## FrTl2NbS4 (I-42m)
r2SCAN+rVV10 results
heat of formation: -0.98 eV per atom